Computed values

formula & symmetry & system & lab value & method & remark & result \\
\hline
KNaZnO2 & C2/c & (001) surface, 4.4 Å film & - & DFT-HSE06 & - & ionization potential 4.5 eV \\
Al$_{5}$RuNbTi & P4/mmm, #123 & - & - & PBEsol+SOC & - & density of states within about 0.4 eV of the Fermi level 0.651 states/eV per atom \\
Ga$_{4}$Cu$_{2}$YCa(010) & Amm2, #38 & 10.6 Å thin film & - & DFT-r2SCAN & - & surface energy 1.3 J/m² \\
MgCa$_{4}$ & Cc, #9 & - & - & HISS & - & density of states within about 0.4 eV of the Fermi level 0.792 states/eV per atom \\
Co$_{2}$MoTi$_{3}$ & Cmmm, #65 & - & - & optPBE-vdW & doubtful: it includes the strain energy of another functional's geometry & formation energy -0.3 eV per atom \\
RbSbS$_{2}$ & P-1, #2 & point defect $\mathrm{N_{S}}$ (site 4 of 4), sublattice concentration 1/16 & - & DFT-r2SCAN & - & net spin moment of the cell 1 μB; largest spin moment on one atom 0.358 μB \\
hcp Ru & P63/mmc & Ag substituting for Ru, 2.78% Ag & - & DFT (LDA) & - & density of states within about 0.4 eV of the Fermi level 0.804 states/eV per atom \\
Li$_{3}$ClI$_{2}$ & Imm2, #44 & - & - & DFT-r2SCAN & - & mean electron effective mass 0.41 electron masses \\
NbIr2Cu & - & (100) film, about 8 Å thick ({110} on the underlying tetragonal axes), with Pd for the outermost Cu & - & HSEsol+SOC & - & theoretical band gap 0.0 eV \\
MnMoV$_{2}$ & Fm-3m, #225 & point defect $\mathrm{Zn_{Mn}}$, sublattice concentration 1/8 & - & DFT-HSE06 & - & density of states within about 0.4 eV of the Fermi level 0.474 states/eV per atom \\
IrTiZr & C2/m, #12 & point defect $\mathrm{Hf_{Zr}}$, sublattice concentration 1/12 & - & MS1 & - & density of states within about 0.4 eV of the Fermi level 0.725 states/eV per atom \\
CdO (cadmium(II) oxide) & P6$_{3}$mc, #186 & neutral point defect $\mathrm{V_{O}}$ (site 2 of 2), 32 atoms/cell & undoped CdO (Fm-3m): optical gap = 2.3 eV (direct) & DFT-r2SCAN & - & theoretical widest gap near the Fermi level 0.507 eV; theoretical gap between filled and empty levels 0.507 eV \\